Crystal; System; Method; Remark; Isotropic ²⁹Si hyperfine parameter A_iso [MHz]; Anisotropic ²⁹Si hyperfine constant b (A∥ = a + 2b) [MHz]
Si; Sn-C pair (Sn_Si–C_i), charge -1, spin 1/2, about Cs symmetry, nucleus: Si with 1 C at 1.79 Å and 3 Si at 2.32 to 2.41 Å, 3.1 Å from the atom with the most spin; PBEsol on HSE06 geometries; "probably depends on the cell's size; the isotropic part lacks core polarization"; -50.1; -0.44